Computed values

Within r²SCAN+U, Cr8 O48 Sc7 Sr1 Te8 (space group P-1) is found to have a theoretical band-gap energy of 0.00 eV.